Compound  System  Theory  Remark  Bare-surface work function Φ0 [eV]
bare Cu(100) surface  ordered monolayer of the thiol C10H5F17S (R-SH → RS* + ½ H2, R = 1H,1H,2H,2H-perfluorodecyl), areal density 3.16 nm⁻², 1-molecule supercell  optB88-vdW on rev-vdW-DF2 geometries  not checked against measurements; noisy by about 0.05 eV  4.85
bare Mo(110)  ordered monolayer of the phosphonic acid C8H19O3P (R-PO(OH)2 → RPO3* + H2, R = octyl), 3.58 molecules per nm², 1 per cell  optB88-vdW on rev-vdW-DF2 geometries  not checked against measurements; noisy by about 0.05 eV  4.85
bare Au(111) surface  ordered monolayer of the phosphonic acid C12H27O3P (R-PO(OH)2 → RPO3H* + ½ H2, R = dodecyl), areal density 4.58 nm⁻², 1-molecule supercell  optB88-vdW on rev-vdW-DF2 geometries  not checked against measurements; noisy by about 0.05 eV; without the herringbone reconstruction  5.48